H_i near the HfO₂/SiO₂/Si₀.₇₅Ge₀.₂₅(001) interface (Si₀.₇₅Ge₀.₂₅ strained to Si), 1.4 Å into the amorphous SiO2 from interface 4, the lower (001) face of Si0.75Ge0.25 against SiO2, bonded to 1 Si at charge +1, bonded to 1 Si at charge -1 by TASK (remark: one site in one model; its rebonding leaves an atom further out short of a bond; the same calculation in HSE06 missed its lab check) => transition level above valence band of Si0.75Ge0.25 (0/-1) 0.53 eV
silicon vacancy (V_Si) near the interface of SiO₂ with (110)-oriented Si₀.₇₅Ge₀.₂₅ coherently strained to silicon, 8.7 Å into the Si0.75Ge0.25 from interface 1, at a site bonded to 3 Ge + 1 Si by HSE06 (remark: one site in one model; this method missed its lab check) => transition level above valence band of Si0.75Ge0.25 (0/-1) 0.59 eV, transition level below conduction band of Si0.75Ge0.25 (0/-1) 0.30 eV, transition level above valence band of amorphous SiO2 (0/-1) 4.42 eV, transition level below conduction band of amorphous SiO2 (0/-1) 3.05 eV, transition level above valence band of Si0.75Ge0.25 (-1/-2) 0.87 eV, transition level below conduction band of Si0.75Ge0.25 (-1/-2) 0.03 eV
Si vacancy with added 3 H near the interface of pseudomorphic Si0.75Ge0.25 on Si(001), 3.4 Å into the Si0.75Ge0.25 from interface 1 by r2SCAN (remark: one site in one model; one charge is only metastable; the same calculation in HSE06 missed its lab check) => transition level above valence band of Si0.75Ge0.25 (+1/0) -0.14 eV